Sc$_{2}$PS in R$\bar{3}$m, #166 | DFT-PBEsol | formation energy: -1.84 eV per atom
KLiBa$_{2}$Ag$_{2}$Te$_{6}$ in Pmmn, #59 | r2SCAN+rVV10 | volume: 30.6 Å³ per atom
Sc$_{4}$CN$_{3}$ in Pm$\bar{3}$m, #221 | r2SCAN, from the Fermi surface | mean plasma frequency: 4.07 eV
TmGeO in P-3m1, (10-13) surface | DFT-r2SCAN | surface energy: 1.16 J/m²
Ge$_{3}$O$_{3}$N$_{2}$ in Cmc2$_{1}$, #36, wavelength: 248, thickness: 2000, diameter: 50, bias: 3, gap: HSE06, bands: semilocal | HSE06, with r2SCAN's spin-orbit correction | calculated band gap in the photodiode: 3.55 eV
Li2BiSbSe4 in R-3m | r2SCAN+rVV10 | density: 5.86 g/cm³ | energy above competing phases: 6 meV/atom | cohesive energy: 3.18 eV/atom
zinc-blende ZnS in F-43m, temperature: 300, grain: 20, mass of: S, mass: 16.0 | Boltzmann equation in r2SCAN, with S's mass set to 16 | mean lattice thermal conductivity in grains of 20 nm at 300 K by the Boltzmann equation in r2SCAN, with one element's mass changed: 6.05 W/(m K)
Ba$_{2}$ZnS$_{2}$F$_{2}$ in P$\bar{4}$m2, #115 | DFT-HSE06 | calculated band gap: 3.32 eV
In$_{2}$AsP in Cmmm, #65 | DFT-HSE06 | calculated band gap: 1.05 eV
CuBe2AlS4 in I-4, (102) surface | DFT-r2SCAN | surface energy: 0.68 J/m²
Cs4PrDy2BiS8 in C2/m, (001) surface | DFT-r2SCAN | surface energy: 0.42 J/m²
OsAl$_{2}$ in I4/mmm, #139 | DFT-HSE06 | calculated band gap: 0.99 eV